Simulation summary

Th diffusion along the coincidence interface between Ir (111) and the N-terminated (0001) face of WC-type TaN, matched at 16:13 surface cells, rotated by 13.9°, TaN strained by 2.7% and 2.7% by GGA-PBEsol (remark: the same calculation in r2SCAN missed its lab check; an idealized interface; may depend on the cell's width) => E_m of the substitutional Th–Ir vacancy pair along [-101] 5.34 eV, E_m of the substitutional Th–Ir vacancy pair along [1-21] 5.34 eV, migration activation energy E_m of interstitial(cy) Th parallel to [-101] 3.21 eV